freestanding HfO₂ membrane with (100) faces and 6 cation layers, derived from the polar oIII polymorph (Pca2_1), polar axis [001], bare (1×2) slab, 2 Nd on Hf sites and 1 oxygen vacancy per 51 Å², dopants in the 2nd cation layer
functional: one-shot HSE06 on r²SCAN+rVV10 orbitals and geometries
remark: not checked against measurements; the doped film is only metastable
solution energy (taking up hexagonal Nd2O3 and giving off monoclinic HfO2): 0.580 eV per Nd

freestanding ZrO₂ membrane with (001) faces and 6 cation layers, derived from the polar oIII polymorph (Pca2_1), polar axis ∥ c, per 1×2 cell of 53 Å²: 2 OH⁻ on the positive face, 2 H⁺ on the negative face, 2 Nd-for-Zr substitutions, 1 O vacancy, with Nd in the surface cation layer at the negative end of the polarization
functional: r²SCAN+rVV10
remark: not checked against measurements
solution energy (taking up hexagonal Nd2O3 and giving off monoclinic ZrO2): -0.536 eV per Nd